a single Ge adatom on W(110) / r2SCAN+rVV10 / distance to the nearest W atom (at its lowest site): 2.51 Å / height above the clean surface's outermost atom (at its lowest site): 1.88 Å / Bader charge (at its lowest site): -0.39 e / magnitude of its Hirshfeld spin moment (at its lowest site): 0.00 μB
CaF<sub>2</sub> [Fm-3m], V<sub>Ca</sub>-Na<sub>Ca</sub> pair, in the lowest-energy configuration along its migration path / DFT (r2SCAN) (remark: the pair may not be bound; an unsure charge correction; not checked against measurements) / relaxation volume (charge -3, Fermi level at the valence band top): 24.0 Å³ / relaxation volume (charge -3, Fermi level at the conduction band bottom): -8.3 Å³
an adlayer of SiF on Ir(100), 1.19 nm² cell / rev-vdW-DF2 (remark: at best metastable in rev-vdW-DF2; a forced packing, past saturation) / mean formation energy per adsorbate (14.3 per nm², against HF(g), SiH4(g) and H2(g)): -2.54 eV
isolated Mo adatom on 2 ML of pseudomorphic Co on Rh(111) / DFT (PBEsol) (remark: functionals disagree on its spin; the added element's arrangement is assumed) / distance to the nearest Co atom (at the easiest hop's saddle): 2.13 Å / height above the clean surface's outermost atom (at the easiest hop's saddle): 0.97 Å / Bader charge (at the easiest hop's saddle): 0.40 e / magnitude of its Hirshfeld spin moment (at the easiest hop's saddle): 0.85 μB